DFT results

C6H6BrN [P21/m], at 3 GPa | r2SCAN+D3(BJ) (remark: without LO-TO splitting) | top optical phonon 3233 cm-1
Sn2Rh [Cmce], +1% uniaxial strain along [100] | HSE06 (remark: doubtful: the average over energy may be far from the value at the Fermi level itself, and can even change the other way) | density of states within about 0.4 eV of the Fermi level 0.288 states/eV per atom
MoV2O6 [P-31m] | HSE03 | calculated band gap 0.00 eV
Al2YLaO6 [Imm2] | r2SCAN | lattice constant a 5.297 Å | lattice constant b 7.481 Å | lattice constant c 5.318 Å | density 5.954 g/cm³ | mean distance to the nearest neighbour 1.983 Å
NiPdFe [P-6m2] | EAM (force field) | lowest optical phonon at the zone centre (negative if imaginary) -113.3 cm⁻¹
Ni6CoSi7 [P4/mmm], -1.5% biaxial strain in the (100) plane | HSE06 | volume 10.8 Å³/atom
ordered ZrTe0.5Se0.5 [P21/m] | PET-OMat-S (machine-learned potential) | energy relative to the Pmc21 order -20.81 meV/atom
PbBeZn2Se4 [P3m1] | revPBE0 | calculated band gap 1.75 eV